r2SCAN gives a Hg$_{Zn}$ center in tetragonal Fe$_3$ZnAl$_4$ (P4/mmm, no. 123) (substitution level 1/4) (remark: doubtful) a density of states within about 0.4 eV of the Fermi level of 0.500 states/eV per atom, a spin polarisation near the Fermi level of -2.87 %, a net spin moment of the cell of 7.002 μB and a largest spin moment on one atom of 2.482 μB.